DFT results

1. NbMoCN (space group P-6m2), superlattice with 4/4 periodicity: r2SCAN enthalpy of formation -0.5 eV per atom
2. Pt$_2$Ag (space group P-3m1): BLYP volume 17 Å3/atom